Mn<sub>3</sub>V<sub>6</sub>TiZr<sub>2</sub> in No. 71 was studied in DFT (PBEsol), where its formation energy per atom equals -0.05 eV per atom.

A neutral Cu vacancy (site 2 of 2) in TaRhCu2 in I-4m2 (36-atom cell, from the pure elements) was studied in DFT (r2SCAN), where its E<sub>form</sub> equals 1.47 eV.

Within rev-vdW-DF2, BiLa<sub>2</sub>O<sub>2</sub> in No. 139 is found to have a density of states within about 0.4 eV of the Fermi energy of 0.171 states/eV per atom.

Within r²SCAN+rVV10, a nanosheet of CoAuF<sub>6</sub> in No. 2 (3-layer slab) is found to have a ⟨d<sub>NN</sub>⟩ of 1.869 Å, a thickness between the outermost atoms of 11.19 Å and a mean spacing of neighbouring layers of 4.025 Å.

Within DFT (r2SCAN), a neutral Br-on-I antisite defect (BrI) in HgCu<sub>2</sub>Br<sub>3</sub>I in No. 8 (vs. pure elements, 35 atoms/cell) is found to have an E<sub>form</sub> of -0.19 eV.

Within r²SCAN+D3(BJ)+SOC, RhAsTe in No. 198 is found to have a formation energy per atom of -0.58 eV per atom.

A (10-10)-oriented surface of AlRuZr in No. 189 (t<sub>film</sub> = 14.7 Å) was studied in DFT (PBEsol), where its surface energy γ equals 1.97 J m⁻².

Within DFT (PBEsol), Pt<sub>2</sub>Ta in No. 139 is found to have a density of states within about 0.4 eV of the Fermi energy of 0.402 states/eV per atom.

Within DFT (r2SCAN), a Hg atom occupying an Au lattice site (HgAu) in CsCl-type AuCs (1 out of 16) is found to have a length of lattice vector a of 4.295 Å, a ⟨d<sub>NN</sub>⟩ (dopant site, 8-fold coordination) of 3.856 Å and a relative change in mean atomic volume of 1.120 %.

A neutral Ga vacancy (5-fold site) in Sr2Au4Ga3Al in P-4m2 (30-atom cell) was studied in DFT (r2SCAN), where its density of states within about 0.4 eV of the Fermi energy equals 0.425 states/eV per atom.

NbRb<sub>2</sub>F<sub>2</sub>Br<sub>4</sub> in No. 12 was studied in WC (remark: doubtful: a missing or small moment may come from starting with too little spin, or none), where its density of states within about 0.2 eV of the Fermi energy equals 0.481 states/eV per atom.

Within LAK, a neutral La-on-Y antisite defect (LaY) in Ga<sub>6</sub>Y<sub>2</sub>La in No. 162 (supercell of 27 atoms) is found to have a density of states within about 0.4 eV of the Fermi energy of 0.405 states/eV per atom.